DFT results

## Sc3Ag2RhGe3 in No. 38
r²SCAN+SOC results
remark: doubtful: the cell and its end members may not have kept one structure
formation energy referenced to the P-62m phases of ScRhGe and ScAgGe: 28.62 meV per atom

## Sc3AgRh2Ge3 in No. 38
HSE06 results
remark: doubtful: the cell and its end members may not have kept one structure
formation energy referenced to the P-62m phases of ScRhGe and ScAgGe: 39.12 meV per atom